Computed values

* cubic ZnRhYLa in F-43m, No. 216: DFT (r2SCAN) mean atomic volume 22.9 Å³/atom
* orthorhombic PdFeLa2Si4 in Amm2, No. 38: DFT (r2SCAN) electronic DOS at the Fermi energy 0.58 per eV per atom